HSE run on Nb₃W₂ (No. 139) finished: lowest zone-centre optic mode frequency (negative when imaginary) = 76.89 cm⁻¹
HSE run on MgZn₂In₂Se₆ (No. 1), +2% biaxial (100) strain at constant perpendicular cell length finished: lowest zone-centre optic mode frequency (negative when imaginary) = 48.54 cm⁻¹
r2SCAN+D3(BJ)-ATM run on zinc-blende AlP, applied [110]–[001] shear of +3% finished: lowest zone-centre optic mode frequency (negative when imaginary) = 440.3 cm⁻¹, ε_∞ (isotropic average) = 7.328, directionally averaged long-wavelength refractive index = 2.707; vs lab value: unstrained AlP (F-43m): electronic permittivity 7.54; unstrained AlP (zincblende, F-43m): refractive index 3 (at 500 nm)
HSE run on AuAl (No. 62) finished: lowest zone-centre optic mode frequency (negative when imaginary) = 42.43 cm⁻¹